Simulation summary

compound  symmetry  case  functional  remark  result  experimental value
Cd5TeSe4  I-4m2  -  r²SCAN+rVV10  -  net magnetic moment 0.0 μB/atom  -
As1 O8 Pr2 V1  I-4m2, No. 119  -  HSE  4f levels left out  computed least direct gap 5.09 eV  -
Fe7 Ta6  R3m, No. 160  -  r²SCAN  -  net magnetic moment 0.2 μB/atom  -
Cu2 Hg1 Se2 Si1 Te2  P1, No. 1  (100) surface plane  r²SCAN  -  surface energy 0.3 J/m2  -
Ga2Te5 (digallium pentatelluride)  I4/m, No. 87  -  r²SCAN+rVV10  -  density 5.85 g/cm³; energy above competing phases -16 meV/atom; cohesive energy 2.92 eV/atom  density = 5.85 g/cm³ (tetragonal)
O8 Sb2 Sr3  R-3m, No. 166  -  HSE  -  computed band gap 4.5 eV  -
Pd5 Sr1  P6/mmm, No. 191  (21-30) surface plane  LDA  -  surface energy 1.7 J/m2  -
Ca1 Hf1 Rh4 Si4  P4/mmm, No. 123  (001) surface plane  r²SCAN  -  work function 2.4 eV  -
Mo5 Ti1  C2/m, No. 12  -  r²SCAN  -  density 9.36 g/cm³; energy above competing phases 2 meV/atom; cohesive energy 5.57 eV/atom; states at Fermi level 0.53 per eV per atom  -
SiSe (silicon monoselenide)  P2_1/c, No. 14  (100) surface plane  r²SCAN  -  surface energy 0.0 J/m2  -
α-manganese orthosilicate  -  -  HSE  -  largest atomic moment 4.26 μB; magnetisation 0.00 T; lead of parallel spins over the best other order -27 meV per magnetic atom  ordered moment = 5 μB (orthorhombic, for Mn, 4.2 K)
Ti2ZnN  P63/mmc  -  r²SCAN  -  formation energy -1.1 eV/atom  -
Co1 Ni1 Si4  R-3m, No. 166  (01-15) surface plane, without spin polarization  r²SCAN  -  surface energy 1.7 J/m2  -
Mn3 Te4 Zn1  P-43m, No. 215  -  r²SCAN+rVV10  -  largest atomic moment 4.37 μB; magnetisation 0.00 T; lead of parallel spins over the best other order -87 meV per magnetic atom  -
CaTiGeO5  C2/c  -  HSE06 (on a learned potential's structures, which DFT didn't relax again where its forces were small, with any size correction from that potential's own relaxations, and in HSE06's lattice)  -  migration barrier for interstitial Cu along the easiest path, by HSE06 0.934 eV  -
Hf1 O6 V2  Pbcn, No. 60  -  HSE  -  formation energy -2.9 eV/atom  -
Al2 Be1 Ge1 N4  I-42m, No. 121  (213) surface plane  r²SCAN  may be polar  surface energy 3.0 J/m2  -
Ba1 La2 O4  Fd-3m, No. 227  (100) surface plane  r²SCAN  -  surface energy 0.8 J/m2  -
C14 HfAl2  P63/mmc  (0001) surface  r²SCAN  on the Hf side of (0001), with the saddle 0.68 eV below the gas  barrier to splitting gaseous H2O in r2SCAN 0.00 eV  -
Bi2TeS5  Pbam  -  HSE  -  computed least direct gap 0.81 eV  -
Al2 Mg1 Se4  I-4, No. 82  -  HSE  -  computed least direct gap 3.78 eV; computed band gap with spin-orbit coupling 3.65 eV  -
Br24 H32 N8 Te3 Zr1  Pm-3m, No. 221  -  HSE06+D3  -  net magnetic moment 0.0 μB/atom  -
Al1 K1 Te2  I4/mcm, No. 140  neutral vacant Al site (Vac_Al)  r²SCAN+rVV10 with the RPA's correction  -  energy of a vacancy of Al with the RPA's correction 3.73 eV  -
delta-Ni3Sb  -  (021) surface plane, without spin polarization  r²SCAN  -  surface energy 1.4 J/m2  -
Ge1 Ir1 Se1  P2_1/c, No. 14  -  r²SCAN+rVV10  -  net magnetic moment 0.0 μB/atom  -
Ga1 Sc1  Cmcm, No. 63  (010) surface plane  r²SCAN  -  surface energy 1.0 J/m2  -
Mg2 O15 Ti7  P2_1/m, No. 11  -  r²SCAN  -  net magnetic moment 0.1 μB/atom  -
CuZn2AlO4  Fmm2  no spin  r²SCAN  -  density 5.20 g/cm³; cohesive energy 4.58 eV/atom  -
CrSi8As7S8  P1  -  r²SCAN+rVV10  -  computed band gap 0.7 eV  -
In2 Te6 Zn3  R3, No. 146  -  DD-r²SCANH with spin-orbit coupling  -  excess of the least direct gap over the band gap by DD-r2SCANH 0.00 eV  -
Cd3 N1 Zr3  Fd-3m, No. 227  -  r²SCAN+rVV10  -  bulk modulus 126 GPa  -
Mo4N3  I4/mmm  -  r²SCAN  -  largest atomic moment 0.57 μB; magnetisation 0.00 T; size of the spin polarisation at Fermi level 0.00 %; lead of parallel spins over the best other order -18 meV per magnetic atom  -